Computed values

At the DFT (PBEsol) level, a (001) film of HfCoAl2 (about 13 Å thick (on the ordered crystal's own axes), with Ga for the outermost Al) shows a work function of 4.30 eV.
At the r2SCAN+D3(BJ)-ATM level, a (010)-oriented surface of Ag2GeSbS4 (Pmn2_1) (12.0 Å film) (remark: doubtful) shows a work function of 4.78 eV.
According to DFT-LDA, a slab cut parallel to the (110) plane of MnPt2Al (about 12 Å thick) (remark: not the ground state) has a work function of 4.79 eV.
At the v2-sregTM level, the (10-10) surface of Ta2Ni3Al (P63/mmc) (4.2 Å film) shows a work function of 4.21 eV.
According to r2SCAN+SOC, the (100) surface of LaIrGe2Si (I4mm) (6.6 Å film) has a work function of 4.08 eV.
At the DFT (PBEsol) level, a (11-20)-oriented surface of V4AlC2P (P-6m2) (5.9 Å film) shows a work function of 4.13 eV.
At the r2SCAN meta-GGA level, a (100)-oriented surface of Ti2Te (C2/m) (14.1 Å film) shows a work function of 4.01 eV.
According to HISS, the (010) surface of Ga5Ge (Cmmm) (11.9 Å film) has a work function of 4.44 eV.